DFT-PBEsol predicts that Sr2SiS4 (Ama2) has a volume per atom of 24 Å^3/atom.